Simulation summary

| Crystal | System | Functional | Result |
|---|---|---|---|
| Co(CH3NC(CH3)NCH2)(Me-amd) adsorbed on Al/Co-terminated CoAl(110) | Me-amd: N,N'-dimethylacetamidinate | rev-vdW-DF2 | shortest interfacial N–Co bond, adsorbate N to surface Co 1.99 Å; d_C–H of the adsorbed species 1.22 Å; max. C-N bond length (adsorbate) 1.47 Å; d_C–C of the adsorbed species 1.50 Å; max. Co-N bond length (adsorbate) 2.10 Å; d_Co–C of the adsorbed species 2.14 Å |
| EtNH2 adsorbed on bare Co(0001) | coverage 1.19 per nm², intact | r²SCAN+rVV10 | closest bonding distance of adsorbate N to surface Co 2.09 Å; largest Δd(C-N) on adsorption 0.017 Å |